DFT results

[r2SCAN+rVV10] Hg₂CuKI₆ (C2): computed Eg^dir = 1.27 eV
[HSE06] Sn₃Cs₂Se₇ (P1): computed electronic band gap = 1.70 eV